Crystal  Symmetry  System  Functional  Work function [eV]
Mo₂AsS₂  P2₁/m, no. 11  (010)-oriented surface, 9.5 Å thin film  hybrid DFT (HSE06)  4.5